First-principles data

r2SCAN gives beta-Hf₂O(PO₄)₂ (T/K = 600) a κ_lat (a axis) of 3.9 W/m-K, a b-axis lattice thermal conductivity of 2.7 W/m-K and a LTC along the c-axis of 2.8 W/m-K.
r2SCAN predicts that ZnBeSe2 (space group Pna21) (at 600 K) has a κ_lat (a axis) of 6.5 W/m-K, a b-axis lattice thermal conductivity of 6.6 W/m-K and a LTC along the c-axis of 7.5 W/m-K.
r²SCAN+U predicts that Ca₂VO₃ (space group Immm, orthorhombic) (T/K = 600) has a κL of 11 W/m-K, a monoisotopic lattice thermal conductivity of 11 W/m-K, a lattice thermal conductivity at a grain size of 100 nm of 6.5 W/m-K, a lattice thermal diffusivity (D_lat) of 3.3 mm²/s, a heat capacity at constant volume (Cv) of 3.18 MJ/(m³ K) and a heat-capacity-weighted anharmonic phonon linewidth as a percentage of frequency of 2.8.
r2SCAN gives PdP₃O₉ (space group P-1, triclinic) (T/K = 300) a κL of 4.7 W/m-K, a monoisotopic lattice thermal conductivity of 4.7 W/m-K, a lattice thermal conductivity at a grain size of 100 nm of 3.2 W/m-K, a lattice thermal diffusivity (D_lat) of 2.5 mm²/s, a heat capacity at constant volume (Cv) of 1.85 MJ/(m³ K) and a heat-capacity-weighted anharmonic phonon linewidth as a percentage of frequency of 1.6.
r2SCAN predicts that NaCrSe₂ (space group R-3m, rhombohedral) (T/K = 600) has a κ_lat (a axis) of 4.1 W/m-K, a b-axis lattice thermal conductivity of 4.1 W/m-K and a LTC along the c-axis of 1.4 W/m-K.
r2SCAN gives orthorhombic inverse perovskite Ca₃GeO (space group Pnma, orthorhombic) (T/K = 600) a κL of 1.6 W/m-K, a monoisotopic lattice thermal conductivity of 1.6 W/m-K, a lattice thermal conductivity at a grain size of 100 nm of 1.5 W/m-K, a lattice thermal diffusivity (D_lat) of 0.81 mm²/s, a heat capacity at constant volume (Cv) of 1.94 MJ/(m³ K) and a heat-capacity-weighted anharmonic phonon linewidth as a percentage of frequency of 5.6.
r2SCAN gives CuGa₂AsSe₂ (space group I-4m2, tetragonal) (T/K = 600) a κ_lat (a axis) of 4.7 W/m-K, a b-axis lattice thermal conductivity of 4.7 W/m-K and a LTC along the c-axis of 3.2 W/m-K.
r2SCAN gives Sr₂Fe₂OS₂F₂ (space group I4/mmm, tetragonal) (T/K = 300) a κ_lat (a axis) of 3.4 W/m-K, a b-axis lattice thermal conductivity of 3.4 W/m-K and a LTC along the c-axis of 1.6 W/m-K.
r2SCAN predicts that Ca2NI (space group P63/mmc) (at 600 K) has a κ_lat (a axis) of 2.3 W/m-K, a b-axis lattice thermal conductivity of 2.3 W/m-K and a LTC along the c-axis of 1.4 W/m-K.
r²SCAN+U gives Y3VO6 (space group R-3) (at 300 K) a κL of 4.5 W/m-K, a monoisotopic lattice thermal conductivity of 4.5 W/m-K, a lattice thermal conductivity at a grain size of 100 nm of 3.5 W/m-K, a lattice thermal diffusivity (D_lat) of 1.8 mm²/s, a heat capacity at constant volume (Cv) of 2.44 MJ/(m³ K) and a heat-capacity-weighted anharmonic phonon linewidth as a percentage of frequency of 2.8.
r2SCAN predicts that CuAlGeS₄ (space group I-4, tetragonal) (T/K = 300) has a κ_lat (a axis) of 8.4 W/m-K, a b-axis lattice thermal conductivity of 8.4 W/m-K and a LTC along the c-axis of 11 W/m-K.
r2SCAN predicts that Sr6YGa(BO3)6 (space group R-3) (at 300 K) has a κL of 2.2 W/m-K, a monoisotopic lattice thermal conductivity of 2.2 W/m-K, a lattice thermal conductivity at a grain size of 100 nm of 1.8 W/m-K, a lattice thermal diffusivity (D_lat) of 0.95 mm²/s, a heat capacity at constant volume (Cv) of 2.30 MJ/(m³ K) and a heat-capacity-weighted anharmonic phonon linewidth as a percentage of frequency of 2.5.